Calculated properties

With r2SCAN meta-GGA, we obtain for Ca$_2$Pt$_4$Ga$_3$Al (P-4m2) an ε$_2$ at 3 eV excluding the intraband (Drude) term of 6.4 and an ε$_2$ at 5 eV excluding the intraband (Drude) term of 5.9.
Calculations on SrScZn$_{17}$ (R3m) with r2SCAN meta-GGA yield an ε$_2$ at 3 eV excluding the intraband (Drude) term of 19 and an ε$_2$ at 5 eV excluding the intraband (Drude) term of 4.1.